HSE06+D3(BJ) predicts that Al3Tl3P3SbAs2 (P31m, trigonal) (remark: doubtful: it includes the strain energy of another functional's geometry) has an enthalpy of mixing ΔH_mix from the P3m1 end members TlAlPAs and TlAlPSb of -2.825 meV/atom.